crystal; system; theory; remark; result
[Ru(H2O)6]³⁺(aq) + C6H5O3⁻(aq) ⇌ [Ru(C6H5O3)(H2O)4]²⁺(aq) + 2 H2O; ligand, in any protonation state: maltolate; ωB97M-V/C-PCM//B3LYP-D4 with no outer waters; the same calculation in ωB97M-V/SMD missed its lab check; log10 K_assoc at T = 25 °C 43.2
[Zn(H2O)6]²⁺ + C2H2N3⁻ = [Zn(C2H2N3)(H2O)5]⁺ + H2O (aqueous); ligand, in any protonation state: 1,2,3-triazole; PBE0-D3(BJ)/SMD//B3LYP-D4 with no outer waters; "the same calculation in ωB97M-V/SMD missed its lab check; the method's mean absolute error on like measurements is 8.8 log units"; log10 K_assoc at T = 25 °C 9.8
the aqueous equilibrium [Fe(H2O)6]³⁺ + C6H5O⁻ ⇌ [Fe(C6H5O)(H2O)5]²⁺ + H2O; ligand, in any protonation state: phenolate; ωB97M-V/SMD//B3LYP-D4 with 12 explicit outer waters; "this method missed its lab check; the method's mean absolute error on like measurements is 1.8 log units; a ligand is largely a radical, so the oxidation state is only formal"; "log10 K_assoc at T = 25 °C 5.3; standard-state reaction Gibbs free energy (25 °C) -30.5 kJ mol⁻¹"
[Zn(H2O)6]^2+ + C3H4N2 <=> [Zn(C3H4N2)(H2O)5]^2+ + H2O (aqueous); ligand, in any protonation state: imidazole; PBE0-D3(BJ)/SMD//B3LYP-D4 with no outer waters; "the same calculation in ωB97M-V/SMD missed its lab check; the method's mean absolute error on like measurements is 8.8 log units"; log10 K_assoc at T = 25 °C 3.2
[Ru(H2O)6]³⁺(aq) + C6H12NO4⁻(aq) ⇌ [Ru(C6H12NO4)(H2O)2]²⁺(aq) + 4 H2O; ligand, in any protonation state: bicinate; r²SCAN-D4/SMD//B3LYP-D4 with 12 explicit outer waters; "the same calculation in ωB97M-V/SMD missed its lab check; the method's mean absolute error on like measurements is 1.9 log units"; log10 K_assoc at T = 25 °C 19.6
aqueous complex formation ([Fe(H2O)6]^2+ + C2H8N2 = [Fe(C2H8N2)(H2O)4]^2+ + 2 H2O); ligand, in any protonation state: ethylenediamine; PBE0-D3(BJ)/SMD//B3LYP-D4 with no outer waters; "the same calculation in ωB97M-V/SMD missed its lab check; the method's mean absolute error on like measurements is 8.8 log units"; log10 K_assoc at T = 25 °C 11.4
complexation reaction [Ca(H2O)9]²⁺ + Cl⁻ → [CaCl(H2O)6]⁺ + 3 H2O in water; -; PBE0-D3(BJ)/SMD//B3LYP-D4 with no outer waters; "the same calculation in ωB97M-V/SMD missed its lab check; the method's mean absolute error on like measurements is 8.8 log units"; log10 K_assoc at T = 25 °C 8.7
aqueous-phase ligand substitution [Zn(H2O)6]²⁺ + C4H5NO4²⁻ → [Zn(C4H5NO4)(H2O)3] + 3 H2O; ligand, in any protonation state: iminodiacetate; ωB97M-V/SMD//B3LYP-D4 with no outer waters; "this method missed its lab check; the method's mean absolute error on like measurements is 8.1 log units"; "log10 K_assoc at T = 25 °C 19.7; standard-state reaction Gibbs free energy (25 °C) -112.4 kJ mol⁻¹"
ligand exchange reaction [In(H2O)6]³⁺ + C6H5O⁻ → [In(C6H5O)(H2O)5]²⁺ + H2O in water; ligand, in any protonation state: phenolate; ωB97M-V/SMD//B3LYP-D4 with 12 explicit outer waters; "this method missed its lab check; the method's mean absolute error on like measurements is 1.8 log units"; "log10 K_assoc at T = 25 °C 6.9; standard-state reaction Gibbs free energy (25 °C) -39.4 kJ mol⁻¹"
[RuF5(H2O)]²⁻(aq) + F⁻(aq) ⇌ [RuF6]³⁻(aq) + H2O; -; PBE0-D3(BJ)/SMD//B3LYP-D4 with 12 explicit outer waters; "the same calculation in ωB97M-V/SMD missed its lab check; the method's mean absolute error on like measurements is 2.2 log units"; log10 K_assoc at T = 25 °C -5.7
aqueous-phase equilibrium with reactants [Cu(H2O)4]⁺ + C7H6N2 and products [Cu(C7H6N2)(H2O)2]⁺ + 2 H2O; ligand, in any protonation state: benzimidazole; LC-ωPBE-D3(BJ)/SMD//B3LYP-D4 with no outer waters; "the same calculation in ωB97M-V/SMD missed its lab check; the method's mean absolute error on like measurements is 8.8 log units"; log10 K_assoc at T = 25 °C 9.1
aqueous equilibrium [Ce(SO4)(H2O)7]⁺ + SO4²⁻ ⇌ [Ce(SO4)2(H2O)6]⁻ + H2O; ligand, in any protonation state: sulfate; ωB97M-V/C-PCM//B3LYP-D4 with no outer waters; the same calculation in ωB97M-V/SMD missed its lab check; log10 K_assoc at T = 25 °C 18.8
the aqueous equilibrium [Cu(H2O)6]²⁺ + C7H5O2⁻ ⇌ [Cu(C7H5O2)(H2O)5]⁺ + H2O; ligand, in any protonation state: benzoate; ωB97M-V/SMD//B3LYP-D4 with no outer waters; "this method missed its lab check; the method's mean absolute error on like measurements is 8.1 log units"; "log10 K_assoc at T = 25 °C 9.1; standard-state reaction Gibbs free energy (25 °C) -51.7 kJ mol⁻¹"
ligand exchange reaction [Al(H2O)6]³⁺ + C2H3O2⁻ → [Al(C2H3O2)(H2O)5]²⁺ + H2O in water; ligand, in any protonation state: acetate; ωB97M-V/SMD//B3LYP-D4 with no outer waters; "this method missed its lab check; the method's mean absolute error on like measurements is 8.1 log units"; "log10 K_assoc at T = 25 °C 13.7; standard-state reaction Gibbs free energy (25 °C) -78.3 kJ mol⁻¹"
[Zn(NH2OH)(H2O)5]^2+ + NH2OH <=> [Zn(NH2OH)2(H2O)4]^2+ + H2O (aqueous); ligand, in any protonation state: hydroxylamine; ωB97M-V/SMD//B3LYP-D4 with no outer waters; "this method missed its lab check; the method's mean absolute error on like measurements is 8.1 log units; a structure keeps a stray imaginary mode"; "log10 K_assoc at T = 25 °C 1.7; standard-state reaction Gibbs free energy (25 °C) -9.5 kJ mol⁻¹"
the aqueous equilibrium [Ru(C2H3N3)(H2O)5]³⁺ + C2H3N3 ⇌ [Ru(C2H3N3)2(H2O)4]³⁺ + H2O; ligand, in any protonation state: 1,2,4-triazole; r²SCAN-D4/SMD//B3LYP-D4 with no outer waters; "the same calculation in ωB97M-V/SMD missed its lab check; the method's mean absolute error on like measurements is 8.8 log units"; log10 K_assoc at T = 25 °C 8.8
aqueous equilibrium [In(H2O)6]³⁺ + CN⁻ ⇌ [In(CN)(H2O)6]²⁺; ligand, in any protonation state: cyanide; LC-ωPBE-D3(BJ)/SMD//B3LYP-D4 with no outer waters; "the same calculation in ωB97M-V/SMD missed its lab check; the method's mean absolute error on like measurements is 8.8 log units"; log10 K_assoc at T = 25 °C 12.3
the aqueous equilibrium [Fe(H2O)6]²⁺ + Cl⁻ ⇌ [FeCl(H2O)5]⁺ + H2O; -; r²SCAN-D4/SMD//B3LYP-D4 with no outer waters; "the same calculation in ωB97M-V/SMD missed its lab check; the method's mean absolute error on like measurements is 8.8 log units"; log10 K_assoc at T = 25 °C 8.8
[Y(H2O)8]³⁺(aq) + C2H3O2⁻(aq) ⇌ [Y(C2H3O2)(H2O)6]²⁺(aq) + 2 H2O; ligand, in any protonation state: acetate; ωB97M-V/SMD//B3LYP-D4 with 12 explicit outer waters; "this method missed its lab check; the method's mean absolute error on like measurements is 1.8 log units"; "log10 K_assoc at T = 25 °C 4.4; standard-state reaction Gibbs free energy (25 °C) -25.4 kJ mol⁻¹"
aqueous-phase ligand substitution [Sn(H2O)5]²⁺ + C2H4NO2⁻ → [Sn(C2H4NO2)(H2O)2]⁺ + 3 H2O; ligand, in any protonation state: glycinate; PBE0-D3(BJ)/SMD//B3LYP-D4 with 12 explicit outer waters; "the same calculation in ωB97M-V/SMD missed its lab check; the method's mean absolute error on like measurements is 2.2 log units"; log10 K_assoc at T = 25 °C 6.5
ligand exchange reaction [Ga(H2O)6]³⁺ + C7H5O2⁻ → [Ga(C7H5O2)(H2O)5]²⁺ + H2O in water; ligand, in any protonation state: benzoate; r²SCAN-D4/SMD//B3LYP-D4 with 12 explicit outer waters; "the same calculation in ωB97M-V/SMD missed its lab check; the method's mean absolute error on like measurements is 1.9 log units"; log10 K_assoc at T = 25 °C 7.0
reaction of [Al(H2O)6]³⁺ with C2H6O2 in water to yield [Al(C2H6O2)(H2O)5]³⁺ and H2O; ligand, in any protonation state: ethylene glycol; r²SCAN-D4/SMD//B3LYP-D4 with 12 explicit outer waters; "the same calculation in ωB97M-V/SMD missed its lab check; the method's mean absolute error on like measurements is 1.9 log units"; log10 K_assoc at T = 25 °C -1.7
Pb(HO2)(H2O)5+ + HO2- = Pb(HO2)(H2O2)(OH)(H2O) + 3 H2O (in aqueous solution); ligand, in any protonation state: peroxide; ωB97M-V/SMD//B3LYP-D4 with 12 explicit outer waters; "this method missed its lab check; the method's mean absolute error on like measurements is 1.8 log units"; "log10 K_assoc at T = 25 °C 1.3; standard-state reaction Gibbs free energy (25 °C) -7.3 kJ mol⁻¹"
[Bi(H2O2)(OH)(H2O)4]²⁺ + HO2⁻ = [Bi(HO2)2(H2O)4]⁺ + H2O (aqueous); ligand, in any protonation state: peroxide; ωB97M-V/SMD//B3LYP-D4 with no outer waters; "this method missed its lab check; the method's mean absolute error on like measurements is 8.1 log units"; "log10 K_assoc at T = 25 °C 17.2; standard-state reaction Gibbs free energy (25 °C) -98.1 kJ mol⁻¹"
aqueous-phase ligand substitution [Mg(H2O)6]²⁺ + C5H7O2⁻ → [Mg(C5H7O2)(H2O)4]⁺ + 2 H2O; ligand, in any protonation state: acetylacetonate; ωB97M-V/SMD//B3LYP-D4 with 12 explicit outer waters; "this method missed its lab check; the method's mean absolute error on like measurements is 1.8 log units"; "log10 K_assoc at T = 25 °C 8.6; standard-state reaction Gibbs free energy (25 °C) -49.1 kJ mol⁻¹"
aqueous equilibrium [In(H2O)6]³⁺ + P2O7⁴⁻ ⇌ [In(HP2O7)(OH)(H2O)3]⁻ + 2 H2O; ligand, in any protonation state: pyrophosphate; ωB97M-V/C-PCM//B3LYP-D4 with no outer waters; the same calculation in ωB97M-V/SMD missed its lab check; log10 K_assoc at T = 25 °C 71.8
[Co(H2O)6]^2+ + CH4N2O <=> [Co(CH4N2O)(H2O)5]^2+ + H2O (aqueous); ligand, in any protonation state: urea; r²SCAN-D4/SMD//B3LYP-D4 with 12 explicit outer waters; "the same calculation in ωB97M-V/SMD missed its lab check; the method's mean absolute error on like measurements is 1.9 log units; a structure keeps a stray imaginary mode"; log10 K_assoc at T = 25 °C 1.4
reaction [Sc(H2O)7]³⁺ + C3H2O4²⁻ ⇌ [Sc(C3H2O4)(H2O)4]⁺ + 3 H2O in aqueous solution; ligand, in any protonation state: malonate; DLPNO-CCSD(T)/CBS//B3LYP-D4 plus ωB97M-V/SMD solvation with no outer waters; "the same calculation in ωB97M-V/SMD missed its lab check; the method's mean absolute error on like measurements is 9.5 log units"; log10 K_assoc at T = 25 °C 24.6
aqueous-phase ligand substitution [Ca(H2O)8]²⁺ + SO4²⁻ → [Ca(SO4)(H2O)5] + 3 H2O; ligand, in any protonation state: sulfate; r²SCAN-D4/SMD//B3LYP-D4 with 12 explicit outer waters; "the same calculation in ωB97M-V/SMD missed its lab check; the method's mean absolute error on like measurements is 1.9 log units"; log10 K_assoc at T = 25 °C 3.4
aqueous equilibrium [Cd(H2O)7]²⁺ + C2H4O7P2⁴⁻ ⇌ [Cd(C2H4O7P2)(H2O)4]²⁻ + 3 H2O; ligand, in any protonation state: 1-hydroxyethane-1,1-diphosphonate; r²SCAN-D4/SMD//B3LYP-D4 with 12 explicit outer waters; "the same calculation in ωB97M-V/SMD missed its lab check; the method's mean absolute error on like measurements is 1.9 log units"; log10 K_assoc at T = 25 °C 13.3
aqueous complex formation ([Ni(H2O)6]^2+ + SO3^2- = [Ni(SO3)(H2O)5] + H2O); ligand, in any protonation state: sulfite; ωB97M-V/C-PCM//B3LYP-D4 with no outer waters; the same calculation in ωB97M-V/SMD missed its lab check; log10 K_assoc at T = 25 °C 23.7
aqueous-phase ligand substitution [Cd(H2O)7]²⁺ + H3SiO4⁻ → [Cd(H3SiO4)(H2O)5]⁺ + 2 H2O; ligand, in any protonation state: silicate; ωB97M-V/SMD//B3LYP-D4 with 12 explicit outer waters plus a DLPNO-CCSD(T) correction found without them; "the same calculation in ωB97M-V/SMD missed its lab check; the method's mean absolute error on like measurements is 2.3 log units"; log10 K_assoc at T = 25 °C 4.5